We ran HSE06 ΔSCF on r2SCAN geometries on a Ga atom (with a share of the trapped electrons; neighbours O at 1.86 and 1.87 Å; nearest metal Ga at 2.56 Å; 3.53 Å from the defect) at an O vacancy holding one H (charge -1; as H on metal; the missing O was bonded to 1 Ga and 2 Zn; nearest metals Ga at 1.8 Å, Zn at 2.0 Å, Zn at 2.7 Å, Ga at 3.0 Å and Ga at 3.3 Å) in a-InGaZnO₄ model prepared by cooling at 3 K/ps (remark: not checked against measurements; a learned potential made the glass; metals trap two of the electrons, and in HSE06 such forms are almost never as stable as charge +1; includes a lasting rearrangement of the glass; without the cell's charged background, about 0.2 eV higher per unit of positive charge) and found that its core-electron binding energy shift ΔCEBE of Ga 2p from the Ga mean in the defect-free film is -0.35 eV.